First-principles data

ωB97M-V without VV10//ωB97X-D3(BJ) run on gaseous SeOCl2, name: dichlorooxoselenium (remark: not checked against measurements) finished: orientationally averaged static electronic polarizability = 9.43 Å3
rev-vdW-DF2//r²SCAN+rVV10 run on HfF4 (100) with one HfF4 unit added, reaction Hf* + 4 F* + 2 Sn(acac)2(g) → HfF2(acac)2(g) + 2 SnF(acac)(g) at the added Hf atom (originally bonded to 6 F), 1.52 nm² cell (remark: r2SCAN+rVV10 missed its lab check on which materials etch) finished: overall reaction energy per atom removed = 0.51 eV
r²SCAN+rVV10//rev-vdW-DF2 run on CH3C(O)2CHC(C)O* + O* → CH3C(O)2CC(C)O* + OH* step on the (110) surface of Mo (remark: the same calculation in rev-vdW-DF2 missed its lab check) finished: Ea relative to separately adsorbed reactants = 2.09 eV
B2GP-PLYP-D3(BJ)//ωB97X-D3(BJ) run on gas-phase ion-pair formation e⁻ + SnPhCl3 → SnPhCl2⁺ + Cl⁻ + e⁻ (remark: not checked against measurements) finished: thermodynamic threshold (T = 0 K) = 7.58 eV
r²SCAN with HSE06 band edges + a hydrogenic model with r²SCAN's band mass run on ZB GaAs, Li interstitial (Li_i) (remark: a lower state may be missing; spin-orbit coupling matters here, and is left out) finished: (1+/0) CTL above the VBM = 1.35 eV, (1+/0) CTL below the CBM = 0.01 eV
r2SCAN run on amorphous phase of In-Ga-Zn-O with 1:3:6 cation stoichiometry, O atom (bonded to 2 Ga and 1 Zn; 3.30 Å from the defect) at interstitial H (charge +1; as a hydroxyl; nearest metals Ga at 2.4 Å, Zn at 2.4 Å, Zn at 2.6 Å, Ga at 3.2 Å and Zn at 3.4 Å) (remark: such values missed their lab check; a learned potential made the glass) finished: oxygen-17 quadrupolar coupling C_Q = 5.38 MHz, asymmetry parameter of the nuclear quadrupole interaction = 0.32
PBEsol run on HfO2 (Pbcn, SG 60) with scandium at 6.25% of cation sites, charge neutrality being kept by oxygen vacancies at 1.56% of oxygen sites, stress-free, one quasi-random Hf30Sc2O63 cell (remark: not checked against measurements) finished: smallest pseudocubic lattice constant = 4.916 Å, intermediate edge length of the pseudocubic cell = 5.201 Å, max(apc, bpc, cpc) = 5.688 Å
optB88-vdW//rev-vdW-DF2 run on ZrAl3 (I4/mmm), (112) face, outer planes as cut: Al2/AlZr/Al2/AlZr at depths of 0.0/0.7/1.3/2.0 Å, axes: 4.0 × 4.0 × 17.3 Å (remark: not checked against measurements) finished: γ_surf (at mid-range chemical potentials) = 1.48 J/m²
binary-encounter-Bethe (BEB) theory on Hartree-Fock orbitals with an ωB97M-V threshold run on gaseous LaMe2(OH), name: hydroxodimethyllanthanum (remark: not checked against measurements; Hartree-Fock's electronic state may differ from DFT's) finished: electron-impact total ionization cross section (TICS) at 10 eV = 0.693 Å², electron-impact total ionization cross section (TICS) at 12 eV = 1.53 Å², electron-impact total ionization cross section (TICS) at 15 eV = 3.33 Å², electron-impact total ionization cross section (TICS) at 20 eV = 6.51 Å², electron-impact total ionization cross section (TICS) at 30 eV = 10.5 Å², electron-impact total ionization cross section (TICS) at 50 eV = 13.8 Å²
r²SCAN ΔSCF on r²SCAN+rVV10 geometries run on amorphous InGaZnO4 with a surface OH density of 6.9 nm⁻², C atom (bonded to 3 H and N; one of 6 alike) of intact adsorbed HfCp(NMe2)3, coverage 0.86 per nm² (remark: its lab check passed, but had no case like this; one small patch, and a learned potential made the glass; the surface is metastable, as it has a lower form) finished: C 1s binding energy (referenced to the vacuum level of the adsorbate-free surface, calibrated to one measured line) = 290.38 eV
DD-r²SCAN run on 4H-SiC (P6_3mc), Si monovacancy (VSi), on the quasi-cubic site of Si, net spin 3 μB at charge -1 and 2 μB at charge -2, in a metastable form at charge -1 finished: mass-weighted atomic displacement between the relaxed -1 and -2 charge states = 0.75 amu^½ Å, maximum displacement of any atom between the q = -1 and q = -2 geometries = 0.05 Å
HSE06 run on coplanar W_S–V_S defect pair in 2D 2H-WS2 (free-standing monolayer) (remark: not checked against measurements) finished: E_bind (neutral defects, isolated defects minus complex) = 0.73 eV
r2SCAN run on V_O+2H complex in a-InZnO (In:Zn = 1:1) (remark: a learned potential made the glass; not checked against measurements) finished: standard deviation of the easiest single hop's barrier height over sites, for H hopping from metal to metal in charge state 0 = 0.24 eV
HSE06-D3(BJ)//r²SCAN+rVV10 run on (2×1)-reconstructed Ge(100) surface with each dimer atom capped by a single H, etch step (*Ge)2(*GeH)GeF + HF(g) + NH3(g) → (*Ge)2GeF2 + *GeH2 + NH3(g) (HF breaking the Ge-Ge dimer bond, with NH3 as the proton's relay), 1.28 nm² cell (remark: r2SCAN+rVV10 missed its lab check on barriers) finished: Ea (from the adsorbed state) = 0.77 eV, relative TS energy (separated reactants = 0) = -0.23 eV, reverse activation energy relative to the adsorbed products = 0.53 eV, overall energy barrier (largest increase from any state to a subsequent one, including desorption) = 0.78 eV
RPBE//r²SCAN+rVV10 run on OH-covered m-HfO2(001) with 7.6 nm⁻² bridge-bonded OH, after one-for-one F-for-OH exchange of 5.7 OH nm⁻², reaction OH(surface) + 1/2 F2(g) → F(surface) + 1/2 O2(g) + 1/2 H2(g), 1.05 nm² cell (remark: not checked against measurements) finished: coverage-averaged reaction energy, 0 → this coverage = -0.84 eV
optB88-vdW//r²SCAN+rVV10 run on amorphous Si3N4 surface with 4.3 NH2 nm⁻² and 4.3 NH nm⁻², WF6 adsorbed on a full inhibitor layer of acetylacetone (enol) (bound by Hacac + NH2* → C5H7O2* + NH3; 3.4 per nm²), less one molecule per cell,, 1.16 nm² cell (remark: not checked against measurements; one patch of a glass that a learned potential made; the slab has a lower form) finished: molecular ΔE_ads (negative for binding) = -0.60 eV
HSE06-D3(BJ)//r²SCAN+rVV10 run on OH-terminated amorphous TiO2 (4.1 OH nm⁻²), MoO2Cl2 adsorbed on a full inhibitor layer of acetylacetone (enol) (bound by Hacac + OH* → C5H7O2* + H2O; 2.0 per nm²), less one molecule per cell,, 1.46 nm² cell (remark: not checked against measurements; a better pose may have been missed; one patch of a glass that a learned potential made) finished: molecular ΔE_ads (negative for binding) = -1.21 eV
RPBE//rev-vdW-DF2 run on SiH3OC(CH3)(CHC(CH3)(O)) on the Co/Si-terminated CoSi(100) surface (remark: the same calculation in rev-vdW-DF2 missed its lab check on binding energies; a lower, chelated state may have been missed) finished: adsorption free energy in the harmonic approximation at 200 °C and 10 Pa = 0.51 eV, adsorption free energy in the harmonic approximation at 300 °C and 10 Pa = 0.83 eV, adsorption free energy in the harmonic approximation at 400 °C and 10 Pa = 1.15 eV
r²SCAN+rVV10 run on Si0.5Ge0.5(100)-(2×1), with one H on each dimer atom, etch step (*Si)Ge(OH)3 + H2O(g) → *SiH + Ge(OH)4(g) (H2O breaking the last Ge-Si back bond; once the site has reacted with 2 H2O), at the Ge that starts bonded to O at 1.78, O at 1.79, O at 1.80 and Si at 2.39 Å, whose 2.39 Å bond breaks, 1.22 nm² cell (remark: this method missed its lab check on barriers; a higher saddle may lie on the way; one random arrangement of the alloy; the saddle covers only part of the step) finished: Ea (from the adsorbed state) = 1.98 eV, relative TS energy (separated reactants = 0) = 1.49 eV
PBEsol ΔSCF on r²SCAN geometries run on bixbyite In2O3, S incorporated on the O sublattice (SO), charge +2, atom: O with 1 S at 1.68 Å and 2 In at 2.27 to 2.29 Å, 1.7 Å from the defect (remark: such values missed their lab check) finished: O 1s core-level shift (CLS) referenced to the ideal bulk crystal = 2.40 eV
r²SCAN+rVV10//rev-vdW-DF2 run on reaction Ir(CH2CHCH2)3(g) + AlCl3(g) + 3 H2(g) → IrAl(s) + 9/2 C2H4(g) + 3 HCl(g) (remark: this method missed its lab check, putting depositions too far uphill) finished: reaction energy (electronic) = 1.03 eV, Gibbs free energy of reaction at 200 °C and 1 bar partial pressure of each gas = -1.03 eV, Gibbs free energy of reaction at 300 °C and 1 bar partial pressure of each gas = -1.48 eV, Gibbs free energy of reaction at 400 °C and 1 bar partial pressure of each gas = -1.91 eV
HSE06 run on ordered Hf0.5Zr0.5O2 (P-1), Na incorporated on the Zr sublattice (NaZr), an ordered alloy finished: nearest-neighbour Na–O distance, charge state +1 = 2.05 Å, off-center distance of the Na dopant, charge state +1 = 0.68 Å, nearest-neighbour Na–O distance, charge state 0 = 2.15 Å, off-center distance of the Na dopant, charge state 0 = 0.28 Å, nearest-neighbour Na–O distance, charge state -1 = 2.19 Å, off-center distance of the Na dopant, charge state -1 = 0.21 Å
scalar-relativistic CCSD(T) run on isolated neutral Ba–Tl diatomic system, lowest electronic state found, relative to the separate atoms (remark: not checked against measurements; lacks spin-orbit coupling, which matters here) finished: pair potential V(r) at r = 2 Å = 9.977 eV, pair potential V(r) at r = 2.2 Å = 5.087 eV, pair potential V(r) at r = 2.4 Å = 2.366 eV, pair potential V(r) at r = 2.6 Å = 0.914 eV, pair potential V(r) at r = 2.8 Å = 0.190 eV
a collision-limit estimate on PBE0-D3(BJ) run on gas-phase reaction SnCl3(hmds) → SnCl3 + hmds, hmds: bis(trimethylsilyl)amido (remark: not checked against measurements) finished: upper limit of log10 k∞ (k∞ in s⁻¹) at 200 °C = -13.6, upper limit of log10 k∞ (k∞ in s⁻¹) at 300 °C = -7.5, upper limit of log10 k∞ (k∞ in s⁻¹) at 400 °C = -3.3